Simulation summary

Crystal; System; Method; Largest phase-matched effective d at 2090 nm [pm/V]; Phase-matched d²/n³ at 2090 nm [pm²/V²]; Powder's d at 2090 nm [pm/V]; Largest d for like polarisations at 2090 nm [pm/V]
defect chalcopyrite mercury thiogallate; wavelength: 2090; at 2090 nm, r2SCAN carried to HSE06's gap by Miller's rule; 14.57; 15.413; 16.30; 22.27